First-principles data

O interstitial near the amorphous La2O3/amorphous SiO2 interface, 5.3 Å into the amorphous La2O3 from interface 1, bonded to 3 La + 1 O at charge +2, bonded to 4 La at charge -2; DFT-r2SCAN (remark: one site in one model; a metastable level in HSE06; the same calculation in HSE06 missed its lab check); (+2/+1) charge transition level above the VBM of amorphous La2O3 1.09 eV; (+1/0) charge transition level above the VBM of amorphous La2O3 0.14 eV